Simulation summary

compound, symmetry, system, functional, remark, result, experimental value
cobalt carbodiimide, "P63/mmc, #194", at 300 kelvin, r²SCAN, -, cubic anharmonic force as a percentage of the harmonic force at classical thermal displacements 16; 4ph percentage of the scattering rate of heat-carrying modes 15; 100 × κ_C/(κ_P + κ_C) 5, -
Y4C2O, Imma, -, r²SCAN, -, N(E_F) 0.24 per eV per atom, -
Nb2MoO8, P1, "O vacancy, site 1a at 1.0 0.55 0.0, in the growth that favours it most", r2SCAN with HSE06 band edges, further charges may be stable, formation energy with the Fermi level at midgap -0.66 eV, -
body-centered cubic sodium, -, -, rVV10, -, longitudinal sound velocity 3.40 km/s; transverse sound velocity v_t 1.66 km/s; T_D 157 K, "longitudinal speed of sound = 3200 m/s (bcc), transverse speed of sound = 1620 m/s (at 12 MHz), Debye temperature = 157 K (0 K, calorimetric)"
Sc6InSn, P4/mmm, -, GGA-PBEsol, -, resistivity ρ_a at T = 300 K 41 uOhm cm; c-axis resistivity at 300 K 46 uOhm cm, -
BaPtIO6, "P312, #149", -, r²SCAN, -, shortest Pt–O distance 2.01 Å; shortest I–O distance 2.03 Å; shortest Ba–O distance 2.69 Å, -
CaZr2IrO8, Cmmm, -, r²SCAN, -, electric field gradient (EFG) V_zz at iridium nuclei 15.3 ×10²¹ V/m²; Ir quadrupolar asymmetry parameter η_Q 0.40; magnitude of C_Q(Ir) 302 MHz; highest-frequency Ir NQR line 155 MHz, -
MoRh2Pt, Amm2, -, r²SCAN, -, electric field gradient (EFG) V_zz at platinum nuclei -2.27 ×10²¹ V/m²; Pt quadrupolar asymmetry parameter η_Q 0.86, -
CeHf3O8, "P1, #1", "gadolinium-for-cerium substitution, under the most favorable growth conditions for the defect", r2SCAN with HSE06 band edges, -, formation energy E_f of the defect with charge 0 for a Fermi level at the top of the valence band 1.10 eV; formation energy E_f of the defect with charge -1 for a Fermi level at the top of the valence band 1.96 eV, -
LiNbO3-type magnesium titanate, "R3c, #161", "titanium on the magnesium site, under the most favorable growth conditions for the defect", r2SCAN with HSE06 band edges, further charges may be stable, formation energy E_f of the defect with charge 0 for a Fermi level at the top of the valence band 0.44 eV, -
"AlInP2(112) [zincblende (110)]/SiGe(110) interface, coincidence cell 2", -, -, r2SCAN+rVV10 with HSE06 band edges, not checked against measurements, CBO (AlInP2 relative to SiGe) 0.23 eV, -
amorphous HfO2, -, "Cu on Hf's site, mean over sites", HSE, this method failed its lab check; a learned potential made the glass, effective correlation energy U for charge state -2 2.15 eV, -
15R-zinc sulfide, "R3m, #160", free holes, HSE06 + spin-orbit coupling, -, Seebeck coefficient α for a doping density of 1e+19/cm³ at 300 K 347 μV K⁻¹, -
YCrBr6, "C2, #5", -, r2SCAN + spin-orbit coupling, -, Cr orbital moment for magnetization along [1 0 0.90] 0.015 μ_B, -
LiCaTlPb, "F-43m, #216", -, r²SCAN, -, D(E_F) with spin-orbit interaction 0.05 per eV per atom, -
Sn2TeS6, "P-31m, #162", -, r2SCAN+rVV10 and r2SCAN, -, electron effective mass including polaronic renormalisation 0.88 m_0; m_pol (holes) 1.9 m_0, -
β-RbNdMo2O8, -, "interstitial oxygen, under the most favorable growth conditions for the defect", r2SCAN with HSE06 band edges, -, formation energy E_f of the defect with charge +1 for a Fermi level at the top of the valence band 0.73 eV, -
Mo2Fe3Ge, "R-3m, #166", -, r2SCAN + spin-orbit coupling, -, Fe orbital moment for magnetization along the c axis 0.055 μ_B; μ_orb of Fe (spins ∥ a) 0.067 μ_B; μ_orb of Ge (spins ∥ a) -0.001 μ_B, -
KHgF4, "I4/mcm, #140", -, r²SCAN, -, magnitude of C_Q(Hg) 239 MHz; highest-frequency Hg NQR line 122 MHz, -
Eu5Pt2, C2/c, -, r²SCAN, -, electric field gradient (EFG) V_zz at platinum nuclei 8.91 ×10²¹ V/m²; Pt quadrupolar asymmetry parameter η_Q 0.76, -
Sm2Pd2In, "P4/mbm, #127", -, r²SCAN, -, energy above hull (E_hull) 0.0 meV/atom, -
Ca2InIrO6, P21/c, -, r²SCAN, -, electric field gradient (EFG) V_zz at iridium nuclei 25.1 ×10²¹ V/m²; Ir quadrupolar asymmetry parameter η_Q 0.33; magnitude of C_Q(Ir) 496 MHz; highest-frequency Ir NQR line 252 MHz, -
TlFe2Br6Cl2, "P-3, #147", -, r2SCAN + spin-orbit coupling, -, Fe orbital moment for magnetization along the c axis 0.073 μ_B; Br orbital moment for magnetization along the c axis 0.005 μ_B; μ_orb of Fe (spins ∥ a) 0.047 μ_B; μ_orb of Br (spins ∥ a) 0.002 μ_B; μ_orb of Cl (spins ∥ a) 0.006 μ_B, -
TeSeO4, "Cc, #9", niobium-for-tellurium substitution, r2SCAN with HSE06 band edges, -, (+1/-3) charge transition level above the VBM 2.64 eV; (+1/-3) charge transition level below the CBM 1.55 eV, -
MoSeS/Bi2Se3 bilayer, -, -, HSE06 with a spin-orbit shift, -, theoretical band gap E_g of Bi2Se3 0.792 eV; theoretical band gap E_g of MoSeS 1.938 eV, -
Sr4ZnIn, P4/mmm, -, r²SCAN, -, total magnetic moment per atom 0.00 μB per atom, -
Ba2CaC6O6N6, "R-3, #148", free holes, HSE06 + spin-orbit coupling, "The holes are so heavy that they may hop rather than move in bands, which the calculation assumes", Seebeck coefficient α for a doping density of 1e+18/cm³ at 300 K 761 μV K⁻¹; Seebeck coefficient α for a doping density of 1e+19/cm³ at 300 K 562 μV K⁻¹; Seebeck coefficient α for a doping density of 1e+20/cm³ at 300 K 364 μV K⁻¹; Seebeck coefficient α for a doping density of 1e+21/cm³ at 300 K 163 μV K⁻¹, -
Mg6IrCu5, Cmmm, -, r²SCAN, -, electric field gradient (EFG) V_zz at iridium nuclei 3.83 ×10²¹ V/m²; Ir quadrupolar asymmetry parameter η_Q 0.01; magnitude of C_Q(Ir) 75.6 MHz; highest-frequency Ir NQR line 37.8 MHz, -
MnNiPtAl, "I-4m2, #119", -, r2SCAN + spin-orbit coupling, -, μ_orb of Al (spins ∥ a) -0.004 μ_B, -
LiBa3PtO6, R-3c, -, r²SCAN, -, spin stiffness D 342 meV Å²; exchange stiffness A 0.80 pJ/m, -
IrSbS, "Pbca, #61", 193Ir nuclear gamma resonance (NGR) spectrum, r²SCAN, -, ΔE_Q(Ir) -1.07 mm/s; electric field gradient (EFG) V_zz at iridium nuclei -6.88 ×10²¹ V/m²; Ir quadrupolar asymmetry parameter η_Q 0.23, -
C4H14Li2O12P4, "C2/c, #15", free holes, HSE06 + spin-orbit coupling, -, Seebeck coefficient α for a doping density of 1e+18/cm³ at 900 K 789 μV K⁻¹; Seebeck coefficient α for a doping density of 1e+19/cm³ at 900 K 590 μV K⁻¹; Seebeck coefficient α for a doping density of 1e+20/cm³ at 900 K 392 μV K⁻¹; Seebeck coefficient α for a doping density of 1e+21/cm³ at 900 K 192 μV K⁻¹, -